compound; symmetry; theory; average volume per atom [Å^3/atom]
PrFe9Si4; I4/mcm, no. 140; PBE; 12.6